First-principles data

According to WC, the (101̄0) IrRu surface (P3̄m1, trigonal) (9.4 Å thin film) has an electronic density of states near the Fermi level (within about 0.2 eV) of 1.361 states/eV per atom. According to r2SCAN, the (001) surface of CaMgIn (Pnma) (8.7 Å film) has an electronic density of states near the Fermi level (within about 0.2 eV) of 0.842 states/eV per atom. At the LDA level, the (100) surface of Zr2ZnIn (I4/mmm) (4.3 Å film) shows an electronic density of states near the Fermi level (within about 0.2 eV) of 1.834 states/eV per atom. At the r2SCAN level, the (110) Fe₄Hf₃Ta surface (P4/mmm, tetragonal) (6.5 Å thin film) shows an electronic density of states near the Fermi level (within about 0.2 eV) of 0.845 states/eV per atom and a highest spin magnetic moment among all atomic sites of 2.313 Bohr magnetons.